Computed values

With HSE06, we obtain for Nd2NiHfAs2F4 (space group P3m1, #156) a cell volume per atom of 16.0 Å3/atom.
Calculations on Sb3S4 (space group P4/mmm) with r²SCAN+rVV10 yield a cell volume per atom of 23.6 Å3/atom.
With r²SCAN+rVV10, we obtain for CrP2N5 (space group P4/nmm, #129) a cell volume per atom of 11.5 Å3/atom.
Calculations on NiIn2O5 (space group C2/m, #12) with r²SCAN+U yield a cell volume per atom of 11.3 Å3/atom.